Calculated properties

r²SCAN+rVV10 run on ditantalum nitride (Ta2N) in R-3m, #166 finished: ΔH_f = -0.90 eV per atom [lab value: Ta2N (phase not stated): formation enthalpy -270.9 kJ/mol, or -0.9359 eV/atom (298 K)]
PBE+D3(BJ) run on indium monoselenide (InSe), isolated sheet, 2L, θ = 180°, Se atop In finished: binding energy per unit area between the two layers = 0.288 J m⁻²